DFT results

[r²SCAN + spin-orbit coupling] Cu2HgSeSnTe3 (No. 8), electron transport (remark: The undoped crystal's own electrons and holes change the coefficient by 10 μV/K or more up to 10¹⁹ per cm³ at 300 K, up to 10²⁰ at 600 K and up to 10²⁰ at 900 K, and the second set's often at heavier doping and lower temperature too. Those values, of which some even have their sign reversed, hang on the overlap, and on giving electrons and holes the same relaxation time. r2SCAN can close a real gap. HSE06 gives these bands a gap of 0.15 eV): (PF/τ)_max (300 K) = 2.5 ×10¹⁰ W/(m K² s), (PF/τ)_max (600 K) = 8.6 ×10¹⁰ W/(m K² s), (PF/τ)_max (900 K) = 16 ×10¹⁰ W/(m K² s)
[r²SCAN + spin-orbit coupling] ordered Cs0.5Li0.5Br (No. 129), electron transport: (PF/τ)_max (300 K) = 2.5 ×10¹⁰ W/(m K² s), (PF/τ)_max (600 K) = 9.0 ×10¹⁰ W/(m K² s), (PF/τ)_max (900 K) = 19 ×10¹⁰ W/(m K² s)